{"formula": "YNiCuZn", "sg": "R3m", "case": "(11-20) surface, 6.2 Å film", "xc": "PET-OMat-S (machine-learned potential)", "E_surf [J/m^2]": 1.3}
{"formula": "Hf6In2N", "sg": "Fm-3m", "case": "neutral Hf vacancy (VHf), simulation box of 36 atoms", "xc": "r²SCAN", "density of electronic states g(E) within roughly 0.4 eV on either side of the Fermi level [states/eV per atom]": 0.746}
{"formula": "ZrTiGeSi3", "sg": "C2", "xc": "LDA", "atomic volume [A^3/atom]": 15}
{"formula": "AgInZrTe3 (010)", "sg": "P2_1/m", "case": "film 4.1 angstroms in thickness", "xc": "HSE06", "remark": "doubtful: it includes the strain energy of another functional's geometry", "E_surf [J/m^2]": 0.2}
{"formula": "chalcostibite CuSbS2", "sg": "Pnma", "case": "V substituting for Sb, 1 in 8", "xc": "HSE06", "computed E_gap (HOMO-LUMO) [eV]": 1.139, "total spin magnetic moment of the cell [μB]": 2, "maximum local spin moment [μB]": 1.980}
{"formula": "ScHfPtPd", "sg": "F-43m", "case": "neutral antisite Sc on the Hf sublattice (ScHf), simulation box of 32 atoms", "xc": "r²SCAN-L", "density of electronic states g(E) within roughly 0.4 eV on either side of the Fermi level [states/eV per atom]": 0.792}
{"formula": "perovskite CaHfS3 (100)", "case": "film 10.4 angstroms in thickness", "xc": "GGA-PBEsol", "electron affinity (EA) [eV]": 4.4}
{"formula": "In4AlGaAs2Sb4", "sg": "C222", "xc": "PET-OMAD-S (machine-learned potential)", "atomic volume [A^3/atom]": 24}
{"formula": "Sc6SbAs3S2", "sg": "P-1", "xc": "GGA-PBEsol", "density of electronic states g(E) within roughly 0.4 eV on either side of the Fermi level [states/eV per atom]": 0.325}
{"formula": "CaRh3Ga2", "sg": "P6/mmm", "case": "neutral Ga vacancy, 36-atom cell, from the pure elements", "xc": "MACE-MPA-0 (machine-learned potential)", "E_f [eV]": 2.7}
{"formula": "TiV6Mo5", "case": "thin film exposing the (010) face, ≈13-Å-thick layer, film plane {110} in the underlying cubic frame, outermost V exchanged for Ta", "xc": "HSE06", "electron work function [eV]": 5.0}
{"formula": "V2MoO6 (101)", "sg": "P4_2/mnm", "case": "film 8.1 angstroms in thickness", "xc": "WC", "remark": "doubtful: it includes the strain energy of another functional's geometry", "E_surf [J/m^2]": 1.2}